DFT results

SnAg$_4$Te$_5$ (space group I4/m)
functional: r2SCAN+rVV10
nearest neighbours (Ag–Te): 2.90 Å
nearest neighbours (Sn–Te): 2.93 Å

PaCa$_2$H$_8$ (space group Immm)
functional: HSE06 hybrid DFT
sizes of the largest moments within atomic spheres (Pa): 0.75 μB

GdCuSb2 (space group P4/nmm)
functional: r2SCAN meta-GGA
formation energy: -0.7 eV/atom

Mg4Rh3Pt (space group I4/mmm)
functional: r2SCAN meta-GGA
width of hyperbolic range: 0.00 eV
mean interband ε2 from 800 to 2500 nm: 20

WO$_2$I$_2$ (space group P4/mmm)
functional: r2SCAN+rVV10
mean Bader charge (W): 2.63 e
mean Bader charge (O): -1.09 e
mean Bader charge (I): -0.22 e

RhNiFe$_2$ (space group I4/mmm)
functional: r2SCAN meta-GGA
mean Bader basin volume (Fe): 10.7 Å³
mean Bader basin volume (Ni): 12.0 Å³
mean Bader basin volume (Rh): 16.5 Å³

Al$_2$Au$_8$Mg (space group P$\bar{1}$)
functional: r2SCAN meta-GGA
plasma frequency: 5.63 eV
rms Fermi velocity: 9.94 ×10⁵ m/s
resistivity times mean free path: 16.3 ×10⁻¹⁶ Ω m²
lowest plasma frequency: 5.14 eV
highest plasma frequency: 5.90 eV
resistivity times mean free path along best axis: 14.7 ×10⁻¹⁶ Ω m²

SnIn$_5$La$_2$ (space group Pbam)
functional: r2SCAN meta-GGA
formation energy: -0.6 eV/atom